First-principles data

vdW-DF-C09 run on GeSiO4 in P1, #1, P1 order with 50% unlike pairs (remark: doubtful: it includes the strain energy of another functional's geometry) finished: energy relative to the C2 order with 75% unlike pairs = -21.34 meV/atom